| crystal | space group | functional | mixing energy relative to GaN and AlN in the P63mc structure [meV per atom] |
|---|---|---|---|
| AlGaN2 | #8 | MACE-MPA-0 (machine-learned potential) | 2.177 |
| Al3GaN4 | P63mc | PET-MAD-S 1.6+D3(BJ) (machine-learned potential) | -0.241 |